Computed values

[SevenNet-0 (machine-learned potential)] Ba2AlAsO6 [Fm-3m]: K_0 = 157 GPa
[r2SCAN meta-GGA] CrV2ScN [P4/mmm] (remark: doubtful: the cells may be in different spin or electronic states, so their differences needn't come from the stated change): enthalpy of formation = -0.30 eV per atom
[DFT (PBEsol)] YAgSn2S4 [P2/m], +2% uniaxial strain along [001]: volume = 22.3 Å³/atom
[PET-OMat-S (machine-learned potential)] Rh2CdHg3 [Cmmm], +3% uniaxial strain along [010]: E(ε) − E(0) = 3.368 meV/atom, uniaxial normal stress (compression negative) = 1.955 GPa
[HSE06 hybrid DFT] Na2Bi2O2SSe [P4mm], +1.5% uniaxial strain along [001]: calculated bandgap = 1.63 eV
[r2SCAN meta-GGA] Zn2OS [Pmmn]: enthalpy of formation = -1.08 eV per atom
[r2SCAN meta-GGA] Ta4Nb2MoW5 [I4mm]: volume = 16.8 Å³/atom
[B3LYP] AlTe [R3m], at 3 GPa: calculated smallest direct gap = 3.097 eV
[r2SCAN meta-GGA] Mo2Ru3Al [Cmmm]: density of states N(E) averaged over approximately E_F ± 0.2 eV = 0.785 states/eV per atom, direction-averaged Drude plasma frequency = 5.215 eV, product of resistivity and electron mean free path, averaged over directions = 8.394 10⁻¹⁶ Ω m²
[DD-r2SCANH] MgHg2ZnTe4 [I-42m]: calculated bandgap = 1.27 eV
[evGW0@r2SCAN] KRbAl2Te4 [P2/m]: calculated smallest direct gap = 3.461 eV
[r2SCAN+rVV10] V5Co [P4/mmm]: volume = 12.5 Å³/atom
[MACE-MPA-0 (machine-learned potential)] ZrPd2Ga [P63/mmc]: K_0 = 143 GPa
[BEEF-vdW] Pd2CuSn4 [R-3m], at 1 GPa: volume = 21.9 Å³/atom
[optB88-vdW] Hf2NbTe2 [I4/mmm]: lowest zone-centre optic mode frequency (negative when imaginary) = 48.75 cm-1
[MACE-MPA-0 (machine-learned potential)] Ti5Ru3 [P4/mmm]: lowest zone-centre optic mode frequency (negative when imaginary) = 75.91 cm-1